According to RPBE, TiP-type ZrP (remark: doubtful: the average over energy may be far from the value at the Fermi level itself, and can even change the other way) has an average DOS within approximately ±0.2 eV of the Fermi level of 0.303 states/eV per atom. At the DFT-LDA level, L12 LaSn3 (space group Pm-3m) (remark: doubtful) shows an average DOS within approximately ±0.2 eV of the Fermi level of 0.635 states/eV per atom and a mean Fermi speed of 5.764 10⁵ m/s. According to vdW-DF-cx, trigonal ScInGeS (space group P3m1, trigonal) has an average DOS within approximately ±0.2 eV of the Fermi level of 0.227 states/eV per atom and a mean Fermi speed of 2.811 10⁵ m/s. At the DFT-LDA level, trigonal Ge3SiC2 (space group P3m1, trigonal) shows an average DOS within approximately ±0.2 eV of the Fermi level of 0.292 states/eV per atom. According to r2SCAN meta-GGA, cubic Nb3Sn has an average DOS within approximately ±0.2 eV of the Fermi level of 1.387 states/eV per atom. At the r2SCAN+SOC level, ZrSiGe2 (space group Amm2) shows an average DOS within approximately ±0.2 eV of the Fermi level of 0.422 states/eV per atom and a mean Fermi speed of 4.711 10⁵ m/s. According to r2SCAN meta-GGA, CrFeZn2 (space group P4/mmm) (remark: not the ground state) has an average DOS within approximately ±0.2 eV of the Fermi level of 0.423 states/eV per atom, a mean Fermi speed of 4.398 10⁵ m/s, a spin polarization near E_F of -41.71 % and a largest on-site spin moment of 3.200 μ_B. According to r2SCAN meta-GGA, monoclinic Sn2Ge3 (space group Cm, monoclinic) (+1.5% biaxial strain parallel to (001)) has an average DOS within approximately ±0.2 eV of the Fermi level of 0.030 states/eV per atom, a strain energy of 3.945 meV per atom and an average in-plane normal stress (+ tensile, − compressive) of 1.620 GPa. At the DFT (PBE) level, orthorhombic Pd2NiSn (space group Pmmn, orthorhombic) shows an average DOS within approximately ±0.2 eV of the Fermi level of 0.497 states/eV per atom. At the DFT (PBEsol) level, hexagonal CoCu (space group P-6m2, hexagonal) (uniaxially strained by +2% along [11-20]) shows an average DOS within approximately ±0.2 eV of the Fermi level of 1.047 states/eV per atom, a mean Fermi speed of 3.058 10⁵ m/s, a spin polarization near E_F of -65.96 %, a largest on-site spin moment of 1.572 μ_B and a strain energy of 2.737 meV per atom. According to DFT-LDA, trigonal InBP2 (space group P-3m1, trigonal) (same cell size and shape as ScBP2) has an average DOS within approximately ±0.2 eV of the Fermi level of 0.352 states/eV per atom. At the AM05 level, B2 CoGa (space group Pm-3m) (-2.4% uniaxial strain along [110]) shows an average DOS within approximately ±0.2 eV of the Fermi level of 0.559 states/eV per atom, a mean Fermi speed of 3.075 10⁵ m/s, a strain energy of 2.332 meV per atom and a uniaxial stress (tension positive) of -3.270 GPa.